{"formula": "WC-type NbN", "sg": "P-6m2, hexagonal", "case": "Cu interstitial", "xc": "r2SCAN meta-GGA", "Cu–host binding energy for a single guest atom [eV]": -6.81, "ΔV_rel(Cu_i) [Å³]": 13.9, "change in total magnetic moment of the cell on adding one Cu atom [μ_B]": 0.00}
{"formula": "A15 AuTa3", "case": "(211) surface plane", "xc": "r2SCAN meta-GGA", "E_vac − EF [eV]": 4.13}
{"formula": "CaCu5-type LaNi5", "sg": "P6/mmm", "case": "(30-31) surface", "lab value": "LaNi5 (phase not stated): work function 3.47 eV (1200 to 1450 K, thermionic, at maximum emission current, thermionic emission)", "xc": "r2SCAN meta-GGA", "E_vac − EF [eV]": 3.73}
{"formula": "orthorhombic MgNi2O5", "sg": "Cmcm, orthorhombic", "case": "(041) surface plane", "xc": "r2SCAN meta-GGA", "E_vac − EF [eV]": 4.86}
{"formula": "monoclinic Pt8DyP2", "sg": "C2/m, monoclinic", "xc": "r2SCAN meta-GGA", "crystal density [g/cm³]": 16.64, "E_hull (compound itself excluded from the hull) [meV/atom]": -7, "density of states at the Fermi level [per eV per atom]": 0.40}
{"formula": "LaNiSb", "sg": "P63/mmc", "case": "(10-12) surface, no spin", "xc": "r2SCAN meta-GGA", "E_vac − EF [eV]": 3.09}
{"formula": "monoclinic Cd7MgAg16Si8S32", "sg": "Cm, monoclinic", "xc": "r2SCANh", "calculated band gap in the presence of spin-orbit coupling [eV]": 2.24, "crystal density [g/cm³]": 4.43, "E_hull (compound itself excluded from the hull) [meV/atom]": 1}
{"formula": "monoclinic Sc5O6", "sg": "C2/m, monoclinic", "case": "(131) surface plane", "xc": "RPBE", "remark": "on (131), next to Sc", "dissociative adsorption barrier of gas-phase H2 (RPBE) [eV]": 0.152, "DFT-RPBE transition state energy for dissociative chemisorption of H2 [eV]": 0.15, "RPBE energy of H2 fragments coadsorbed on neighboring sites [eV]": -0.81}